First-principles data

When LiCd2GaSe3S in Cm is calculated with DFT (PBEsol), the average nearest-neighbor distance around S (CN = 4) is 2.451 Å and the average nearest-neighbor distance around Se (CN = 4) is 2.556 Å.

When the (11-20) surface of Cs2PtF6 in P-3m1 (12.4 Å film) is calculated with DFT (PBEsol), the electron affinity is 3.9 eV.